Compound; Symmetry; Case; Theory; Result; lab value
ScIn3Br6; R-3, rhombohedral; gap: HSE06, wavelength: 589, thickness: 500; an independent-particle absorption spectrum (r²SCAN, shifted to HSE06's gap); Abbe number 9.4; -
Li5Cd2O4; P2/c; -; a fit to the RPA's screening (on r²SCAN's bands); inverse range of the screening 1.28 Å⁻¹; -
NaMn2AuP2; I4mm, tetragonal; -; HSE06; calculated band gap 1.19 eV; -
AlTeBr3Cl4; P213, cubic; -; r²SCAN+D4, harmonic; "lowest optical phonon at Γ (negative if imaginary) by r2SCAN 16 cm⁻¹; highest phonon at Γ without the LO shift by r2SCAN 543 cm⁻¹; lowest phonon among the waves that double the cell (negative if imaginary) by r2SCAN 12 cm⁻¹; most imaginary phonon (negative, or 0 if there is none) by r2SCAN 0 cm⁻¹; top of the phonon spectrum by r2SCAN 547 cm⁻¹; mean phonon frequency by r2SCAN 157 cm⁻¹"; -
alpha-LiGaO2; R-3m; -; r2SCAN; density 5.11 g/cm³; LiGaO2 (orthorhombic, point group mm2, Pna21): density = 4.187 g/cm³ (single crystal)
BaIn2Pb2; C2/m, monoclinic; -; r2SCAN; net magnetic moment 0.00 μB/atom; -
Cs3Pb2Br2Cl5; I4/mmm; -; HSE06; calculated least direct gap 3.06 eV; -
NaReN2; P21/m, monoclinic; -; r2SCAN; net magnetic moment 0.00 μB/atom; -
LuScNi3B6; Amm2; -; r2SCAN; "density 7.09 g/cm³; energy above competing phases 6 meV/atom; cohesive energy 6.03 eV/atom; states at Fermi level 0.40 per eV per atom"; -
LiHCO2·H2O; Amm2, orthorhombic; wavelength: 532; crystal optics for second-harmonic generation (r²SCAN's bands, shifted to HSE06's gap); "birefringence at 532 nm 0.183; shortest phase-matched harmonic 194 nm"; -
Sr2TlN; Cmcm, orthorhombic; anion: N; rev-vdW-DF2; energy of hydrolysis to NH3 -3.58 eV per H₂O; -
LuRh3H8; Pm-3m, cubic; -; r2SCAN; formation energy -0.22 eV/atom; -
Sc2BeGe2; Immm, orthorhombic; -; PBE; net magnetic moment 0.00 μB/atom; -
BaGe2S5; Fd-3m, cubic; -; r²SCAN+rVV10; calculated band gap 2.62 eV; -
LiCdP; Pnma, orthorhombic; -; HSE06; volume 18.8 Å³/atom; -
zinc-blende GeC; -; -; r2SCAN; net magnetic moment 0.00 μB/atom; -